wolframite indium orthotantalate by WC => harmonic average of the effective mass of holes over crystal directions 2.016 m₀